Calculations on Ir2RhSc (space group P4/mmm) with DFT (LDA) yield a lowest ω_opt(Γ) (< 0 if imaginary) of 129.5 cm-1.
Calculations on AlCu2Mg2 (space group Immm) with EAM (force field) yield a lowest ω_opt(Γ) (< 0 if imaginary) of -58.79 cm-1.
With DFT-r2SCAN, we obtain for PbCdF6 (space group R-3) (+3% (0001) biaxial strain) a lowest ω_opt(Γ) (< 0 if imaginary) of 98.06 cm-1.
Calculations on Au2Ge2BiSb (space group Pm) (+1% uniaxial deformation along [001]) with DFT-PBEsol yield a lowest ω_opt(Γ) (< 0 if imaginary) of 40.06 cm-1.
With PET-MAD-S 1.6 (machine-learned potential), we obtain for Cu4Si (space group I4/m) (+0.75% uniaxial deformation along [001]) a lowest ω_opt(Γ) (< 0 if imaginary) of 127.8 cm-1.
With PET-OMat-S (machine-learned potential), we obtain for Pt2Zr2Sr (space group I4/mmm) a lowest ω_opt(Γ) (< 0 if imaginary) of 94.07 cm-1.
Calculations on Hf4GeC2P (space group P-6m2) with PET-OMAD-S (machine-learned potential) yield a lowest ω_opt(Γ) (< 0 if imaginary) of 71.98 cm-1.
Calculations on kotulskite (palladium monotelluride) (space group P63/mmc) with PET-OMat-S (machine-learned potential) yield a lowest ω_opt(Γ) (< 0 if imaginary) of 68.02 cm-1.
Calculations on SnHgCu2S4 (space group I-42m) (-0.75% (001) biaxial strain) with DFT-PBEsol yield a lowest ω_opt(Γ) (< 0 if imaginary) of 45.17 cm-1.
Calculations on Cu3RbTeSe (space group P3m1) with WC yield a lowest ω_opt(Γ) (< 0 if imaginary) of -52.54 cm-1.
Calculations on Cd3Mg3SeTe5 (space group P3m1) with DFT-PBEsol yield a lowest ω_opt(Γ) (< 0 if imaginary) of 18.27 cm-1.
Calculations on delta-Al3Ni2 with optPBE-vdW yield a lowest ω_opt(Γ) (< 0 if imaginary) of 188.0 cm-1.